Task: estimate the DFT code (r2SCAN) result for SnS:Na ([Na] = 10^19.7 cm⁻³, growth temperature 300 °C, anion share 1) (remark: an upper limit).
Answer: compensating charge density (log10 of the value in cm⁻³) 12

Task: estimate the DFT code (r2SCAN) result for ZnTe:P ([P] = 10^17 cm⁻³, growth temperature 700 °C, anion share 0.5) (remark: an upper limit).
Answer: compensating charge density (log10 of the value in cm⁻³) 12

Q: What does VASP (PBEsol) give for ZnTe incorporating 5% MgTe and 10^18 arsenic atoms per cm³, grown at 500 °C with anion share 0.25 under a hydrogen pressure of 10^−1 bar and subsequently heat-treated at 450 °C (remark: an upper limit)?
A: The compensating charge density (log10 of the value in cm⁻³) is 12.

Task: estimate the HSE06 defect energies in mass-action equilibrium result for Cu2O, doped with 10^18 cm⁻³ Na, grown at 1000 °C with anion share 1.
Answer: compensating charge density (log10 of the value in cm⁻³) 14.98

Task: estimate the VASP (PBEsol with hybrid band edges) result for CuGaO₂:N ([N] = 10^15 cm⁻³, growth temperature 900 °C, anion share 0.9, Cu share 1).
Answer: compensating charge density (log10 of the value in cm⁻³) 19.39

Q: What does HSE (25% exact exchange in Si, 33% in Ge) defect energies with mass action give for Ge co-doped with Ga (10^19.92 cm⁻³) and Sn (10^20 cm⁻³) and grown at 900 °C (remark: an upper limit)?
A: The compensating charge density (log10 of the value in cm⁻³) is 12.

Task: estimate the DFT code (r2SCAN) result for GaSb doped to 10^19.35 cm⁻³ with zinc, grown at 400 °C in 10^−4 bar of hydrogen with the anion chemical potential a fraction 0.5 of the way from the anion-poor to the anion-rich limit, and subsequently annealed at 350 °C (remark: an upper limit).
Answer: compensating charge density (log10 of the value in cm⁻³) 12

Q: What does our DFT code (r2SCAN) give for SnO:Tl ([Tl] = 10^17 cm⁻³, growth temperature 300 °C, anion share 1) (remark: an upper limit)?
A: The compensating charge density (log10 of the value in cm⁻³) is 12.

Q: What does our DFT code (r2SCAN) give for WSe₂:Nb ([Nb] = 10^20.6 cm⁻³, growth temperature 1100 °C, anion share 0.6) (remark: an upper limit)?
A: The compensating charge density (log10 of the value in cm⁻³) is 12.

Q: What does our DFT code (r2SCAN) give for WS₂:Nb ([Nb] = 10^18 cm⁻³, growth temperature 675 °C, anion share 0.1) (remark: an upper limit)?
A: The compensating charge density (log10 of the value in cm⁻³) is 12.

Task: estimate the VASP (PBEsol with hybrid band edges) result for MoSe₂:Nb ([Nb] = 10^20.7 cm⁻³, growth temperature 900 °C, anion share 0.65) (remark: an upper limit).
Answer: compensating charge density (log10 of the value in cm⁻³) 12

Q: What does our DFT code (r2SCAN) give for a crystal of BAs grown under hydrogen at 10^0 bar, anion share 1 and a temperature of 900 °C, with beryllium doping of 10^19.75 per cm³ (remark: an upper limit)?
A: The compensating charge density (log10 of the value in cm⁻³) is 12.

Q: What does VASP (PBEsol with hybrid band edges) give for silicon–germanium with 40% germanium content, grown at 750 °C and doped with boron to 10^20 atoms/cm³ (remark: an upper limit)?
A: The compensating charge density (log10 of the value in cm⁻³) is 12.

Task: estimate the VASP (PBEsol) result for Al-doped Ge with a doping level of 10^18.5 cm⁻³ and a growth temperature of 1100 °C (remark: an upper limit).
Answer: compensating charge density (log10 of the value in cm⁻³) 12

Q: What does VASP (PBEsol with hybrid band edges) give for WS₂:Sb ([Sb] = 10^18.4 cm⁻³, growth temperature 650 °C, anion share 0.3) (remark: an upper limit)?
A: The compensating charge density (log10 of the value in cm⁻³) is 12.

Q: What does our DFT code (r2SCAN) give for c-AlN with 10^15 cm⁻³ of Mg incorporated during growth at 1100 °C and anion share 1 (remark: an upper limit)?
A: The compensating charge density (log10 of the value in cm⁻³) is 12.